Task: estimate the PBE result for FeMo in P4/nmm, no. 129 (2 + 2 superlattice) (remark: not the ground state).
Answer: near-Fermi-level density of states (DOS, window half-width ≈ 0.4 eV) 0.983 states/eV per atom, spin polarization P close to the Fermi level 13.42 %, maximum spin magnetic moment on a single atom 2.172 Bohr magnetons, direction-averaged ω_p 5.334 eV, ω_p (basal plane) 5.315 eV and Drude plasma energy ħω_p along the c axis 5.371 eV

Q: What does PBE give for SiGeN2O in Cm, no. 8 (1 + 1 superlattice)?
A: The volume is 13.2 Å3/atom.

Q: What does HSE06 give for BAlSbAs in Pm, no. 6 (1 + 1 superlattice) (remark: doubtful: the step to a band edge, which was taken from another method's bands, may not hold here)?
A: The calculated bandgap is 0.00 eV.

Q: What does HSE06 give for a 2D slab of Cd2PCl (two layers, parallel, Cd over Cd)?
A: The calculated bandgap is 0.25 eV.

Task: estimate the MACE-MPA-0 (machine-learned potential) result for MnPdNi2 in I-4m2, no. 119 (remark: not the ground state).
Answer: arithmetic mean of the Voigt and Reuss shear moduli 69.51 GPa, VRH Young's modulus 181.9 GPa, c11 218.3 GPa, c12 145.2 GPa, c13 123.5 GPa and c33 206.6 GPa

Task: estimate the MACE-MPA-0+D3(BJ) (machine-learned potential) result for a 2D slab of BiSbTe3 (two layers, turned 180°, Te over Bi).
Answer: bilayer binding energy 0.479 J/m²

Q: What does MACE-MPA-0 (machine-learned potential) give for Ti2TaNbMo4 in P2/m (1 + 1 superlattice)?
A: The volume is 16.4 Å3/atom.

Task: estimate the PBEsol result for a 2D slab of CdSiSeTe2 (two layers, turned 180°, Te over Si) (remark: doubtful).
Answer: work function Φ 4.47 eV

Q: What does PBEsol give for RbKNb2O6 in P4mm, no. 99 (1 + 1 superlattice) (remark: doubtful)?
A: The harmonic mean of the directional hole effective masses is 1.601 m_0.

Task: estimate the r2SCAN+rVV10 result for a sheet of InS (two layers, parallel, S over S).
Answer: E_vac − E_CBM 4.50 eV

Task: estimate the LDA result for CdZn3SeSTe2 in P3m1 (3 + 3 superlattice).
Answer: volume 24.8 Å3/atom

Task: estimate the rigid-ion Morse (force field) result for BaSrTi2O6 in P4/mmm (1 + 1 superlattice).
Answer: volume 12.4 Å3/atom

Task: estimate the LDA result for a 2D slab of GaTe.
Answer: E_vac − E_VBM 5.55 eV

Task: estimate the GLLB-SC result for Al2O3 in Cmc21, no. 36.
Answer: conduction-band effective mass 0.50 m_0

Q: What does rev-vdW-DF2 give for PdBrCl in P2/c (2 + 2 superlattice)?
A: The density is 4.812 g/cm³, the average nearest-neighbor distance is 2.394 Å, the cell length a is 12.43 Å, the b is 3.883 Å, the c is 6.481 Å and the β (conventional cell) is 101.9 degrees.

Q: What does PBE give for SnPbSeTe in P4/mmm, no. 123?
A: The heat of formation is -0.38 eV atom⁻¹.

Q: What does TPSS give for CdMg3Se2S2 in Cm, no. 8 (1 + 1 superlattice)?
A: The volume is 25.6 Å3/atom.

Q: What does PBEsol give for CoCu in P4/mmm, no. 123 (1 + 1 superlattice)?
A: The near-Fermi-level density of states (DOS, window half-width ≈ 0.4 eV) is 1.062 states/eV per atom, the spin polarization P close to the Fermi level is -70.06 % and the maximum spin magnetic moment on a single atom is 1.777 Bohr magnetons.

Task: estimate the optB88-vdW result for In2AlGaSb2As2 in Pc, no. 7 (2 + 2 superlattice) (remark: doubtful: it includes the strain energy of another functional's geometry).
Answer: heat of formation -0.22 eV atom⁻¹

Q: What does r2SCAN+D3(BJ) give for Hf2S2TeSe in P2/m, no. 10 (2 + 2 superlattice)?
A: The volume is 25.6 Å3/atom.

Task: estimate the rev-vdW-DF2 result for PbZnO2 in P4mm, no. 99.
Answer: volume 16.4 Å3/atom

Q: What does LDA give for LiAgPdO2 in Imm2, no. 44?
A: The harmonic mean of the directional hole effective masses is 0.753 m_0.

Task: estimate the MACE-MPA-0 (machine-learned potential) result for Zr4C2SeS in P-3m1, no. 164 (2 + 2 superlattice).
Answer: B_0 161 GPa

Task: estimate the rev-vdW-DF2 result for a 2D slab of GeSb2S4 (two layers, turned 180°, S over a deeper S) (remark: doubtful).
Answer: work function Φ 4.89 eV

Task: estimate the PBE result for AlGaNP in Pm (1 + 1 superlattice).
Answer: average nearest-neighbor distance for aluminum atoms 1.967 Å and average nearest-neighbor distance for gallium atoms 2.069 Å

Task: estimate the PET-OMat-S (machine-learned potential) result for PbGeSn2S2Se2 in P4/mmm (2 + 2 superlattice).
Answer: heat of formation -0.37 eV atom⁻¹

Q: What does PBE give for LiNbO3-type LiTaO3 (remark: doubtful)?
A: The harmonic mean of the directional hole effective masses is 2.116 m_0.

Task: estimate the EAM (force field) result for Mo2PtAg in Pmm2, no. 25.
Answer: volume 16.7 Å3/atom

Task: estimate the PET-OMat-S (machine-learned potential) result for a 2D slab of SbGaSe2Te (remark: doubtful: it includes the strain energy of another functional's geometry).
Answer: heat of formation -0.26 eV atom⁻¹

Q: What does HSE06 give for a sheet of WSTe?
A: The calculated bandgap is 1.78 eV.

Task: estimate the PBEsol result for DyLuIr6B4 in P6/mmm (1 + 1 superlattice).
Answer: cell length a 5.393 Å

Q: What does PBEsol give for SrEuTl4 in P-6m2, no. 187 (1 + 1 superlattice)?
A: The density is 9.904 g/cm³, the average nearest-neighbor distance is 3.127 Å, the cell length a is 5.066 Å, the c is 7.974 Å, the avg. distance from Sr to its 14 NNs is 3.633 Å and the avg. distance from Eu to its 14 NNs is 3.598 Å.